antipolar o-HfO2 (100) film (Pbca, freestanding, 6 cation layers thick), indices for (a, b, c) = (10.0, 5.2, 5.0) Å, 1 HCl(ads) per 26 Å² on each side by r2SCAN+rVV10 (remark: not checked against measurements) -> cation layer 1 effective coordination number (layers numbered from the surface, mean of top and bottom) 6.0, cation layer 2 effective coordination number (layers numbered from the surface, mean of top and bottom) 6.8, cation layer 3 effective coordination number (layers numbered from the surface, mean of top and bottom) 6.9
Cu2O(100) with 5.6 bridging OH/nm² (model of native copper oxide), inhibitor layer of (dimethylamino)trimethylsilane (bound by SiMe3(NMe2) + H* → SiC3H9* + C2H7N), 1.43 nm² supercell by rev-vdW-DF2//r2SCAN+rVV10 (remark: r2SCAN+rVV10 missed its lab check on layers' densities and losses) -> saturation coverage, until sites run out or further molecules gain over 0.5 eV less than the first 2.8 molecules per nm²
reactant-complex minimum on the gas-phase potential energy surface for the protolysis WCl5 + (CH3)2NNH2 → W(CH3N(CH3)NH)Cl4 + HCl, doublet state by PW6B95-D3(BJ)//ωB97X-D3(BJ) (remark: not checked against measurements; strong spin-orbit coupling is left out) -> H(298 K) − ΣH(free reactants, 298 K) -114.9 kJ/mol
intermetallic ScCd3 (P6_3/mmc, hexagonal), relaxed using the r2SCAN functional by r²SCAN -> Sharvin conductance per unit area through the (0001) plane 0.539 ×10¹⁵ S/m², Sharvin conductance per unit area through the (10-10) plane 0.500 ×10¹⁵ S/m², Sharvin conductance per unit area through the (11-20) plane 0.510 ×10¹⁵ S/m², Sharvin conductance per unit area through the (10-11) plane 0.536 ×10¹⁵ S/m²
clean β-Ga2O3(010), reaction Ga(acac)2* + Hacac(g) → Ga(acac)3* + H* (on O) at a top Ga atom (originally bonded to 3 O), 1.37 nm² surface cell by r2SCAN+rVV10 (remark: not checked against measurements; a state may be metastable; crowded by its periodic images; the surface is metastable, as it has a lower form) -> ligand uptake energy (negative = exothermic) -2.29 eV
CH2NH(ads) on Mo3Si(110) with Si termination by detailed balance with unit sticking on r2SCAN+rVV10//rev-vdW-DF2 (remark: the same calculation in rev-vdW-DF2 missed its lab check on binding energies) -> common logarithm of the desorption rate coefficient k_des in s⁻¹ at 200 °C -0.2, common logarithm of the desorption rate coefficient k_des in s⁻¹ at 300 °C 2.9, common logarithm of the desorption rate coefficient k_des in s⁻¹ at 400 °C 5.1
amorphous In-Ga-Zn oxide (In:Ga:Zn = 4:1:1), Zn atom (bonded to 4 O at 1.87 to 2.19 Å), defect-free, quenched sample 1 by HSE06 on r2SCAN geometries (remark: such values missed their lab check; a learned potential made the glass) -> nuclear quadrupole coupling constant C_Q of ⁶⁷Zn 29.4 MHz
InGaZnO4 (amorphous, quench rate = 3 K/ps), O atom (bonded to 2 In and 2 Zn at 1.97 to 2.21 Å), quenched sample no. 8, free of defects by LAK on r2SCAN geometries (remark: such values missed their lab check; a learned potential made the glass) -> ¹⁷O quadrupole coupling constant (C_Q) 1.06 MHz
beta-Si3N4, substitutional antimony on the silicon site (Sb(Si)), overall spin moment 1 μB when the defect charge is -2, 0 μB when it is -3 by HISS (remark: it has rearranged away from the named sites; one vibration describes it poorly; such barriers missed their lab check, and real ones can be far lower) -> classical electron capture barrier at charge -2 from the configuration coordinate diagram 0.06 eV, Marcus activation energy for electron capture by the defect in charge state -2 0.06 eV
cobalt silicide CoSi2 (Fm-3m, cubic), substitutional vanadium on the silicon site by GGA-PBEsol (remark: not checked against measurements) -> formation energy above that of the most favorable V site, at the Co-rich extreme where the formation energy of a native defect falls to zero 0.88 eV, formation energy above that of the most favorable V site, at the Si-rich extreme where the formation energy of a native defect falls to zero 1.31 eV, relative formation energy of V (most stable site = 0) at chemical potentials midway between the two limits 1.10 eV
As-doped Si3Ge (P-4m2, 1.5×10²¹ cm⁻³, 12.5% of Ge sites substituted), ordered alloy, neutral dopants in a periodic supercell, undoped r2SCAN lattice parameters, without SOC by TASK on r2SCAN geometries (remark: the same calculation in HSE06 missed its lab check) -> optical effective mass along the c axis (undoped host, rigid bands, same electron concentration) 0.487 m_0, optical effective mass perpendicular to the c axis (undoped host, rigid bands, same electron concentration) 0.438 m_0
dehydrated amorphous SiO2 with strained, exposed Si and a free OH density of 1.4 nm⁻², band of the Si-O stretch of OH bonded to Si (mixed with the motion of the slab's own bonds; one mode per cell) at the reacting site before the step O-H* + SiMe3(NMe2) → O-SiMe3* + HNMe2, cell area 1.5 nm² by rev-vdW-DF2 (remark: one small patch, and a learned potential made the glass) -> mean internuclear distance r of the bonds taking part in the stretch 1.635 angstrom